Calculated properties

| crystal | symmetry | theory | result |
|---|---|---|---|
| Sc₂SbS | R3m, no. 160 | DFT (r2SCAN) | free-carrier plasma frequency 3.01 eV; Fermi-surface rms average of v_F 3.63 ×10⁵ m/s; λ × ρ_0 20.1 ×10⁻¹⁶ Ω m²; lowest free-carrier plasma energy 1.92 eV; max. plasma freq. 3.42 eV; electrical resistivity times electron mean free path (ρ·λ) for transport along the best axis 15.9 ×10⁻¹⁶ Ω m² |
| Na₃LaTi₂Nb₂O₁₂ | C2, no. 5 | r²SCAN shifted to the HSE06 gap | direct absorption onset at α = 1 μm⁻¹ 4.17 eV; calculated offset of the absorption onset above the band gap 0.51 eV; direct absorption onset at α = 10 μm⁻¹ 4.43 eV; α_direct at λ = 589 nm 0.00 per μm; photovoltaic efficiency limit of a 0.5 μm film from direct optical transitions 0.1 % |
| BaRuSn3 | I4mm | DFT (r2SCAN) | EFG V_zz (Ba) 2.12 ×10²¹ V/m²; asymmetry parameter η of the Ba EFG tensor 0.00; abs(C_Q) for Ba 12.1 MHz; frequency of the uppermost Ba NQR line 6.06 MHz; EFG V_zz (Ru) 2.88 ×10²¹ V/m²; asymmetry parameter η of the Ru EFG tensor 0.00 |
| Ti₂MoNi₉ | P4/mmm, no. 123 | DFT (r2SCAN) | ratio of absorption cross-section to particle volume for a small sphere suspended in water at wavelengths of 400 to 700 nm 7.3 μm²/μm³; ratio of absorption cross-section to particle volume for a small sphere suspended in water at wavelengths of 700 to 1350 nm 2.2 μm²/μm³ |